DFT results

With r2SCAN+D4, we obtain for Cu1 Li1 O4 Sr2 (space group P4/mmm, no. 123) (remark: doubtful) a ⟨ε∞⟩ of 4.566 and a static refractive index n(0) averaged over directions of 2.137.